At the HSE06 ΔSCF on r2SCAN geometries level, an O atom (neighbours Zn at 2.00 Å (which has 4 O), Zn at 2.00 Å (4 O), In at 2.11 Å (4 O), In at 2.16 Å (5 O); 2.52 Å from the defect) at an O vacancy holding one H (charge +1; as H on metal; the missing O was bonded to 1 In, 1 Ga and 1 Zn; nearest metals Ga at 2.0 Å, In at 2.1 Å, Zn at 2.7 Å, In at 3.1 Å and Ga at 3.4 Å) in a-InGaZnO4 obtained at a quenching rate of 270 K ps⁻¹ (remark: not checked against measurements; a learned potential made the glass; without the cell's charged background, about 0.2 eV higher per unit of positive charge) shows an O 1s BE shift vs. mean O BE of the defect-free film of 0.52 eV.